* association complex formed by CuI and BCl$_3$ in the gas phase before they exchange ligands to yield CuCl and BCl$_2$I, S = 0: ωB97X-D3(BJ) distance between the B and I atoms that become bonded in the reaction 5.30 Å, B-I Mayer bond order (bond formed by the reaction) 0.00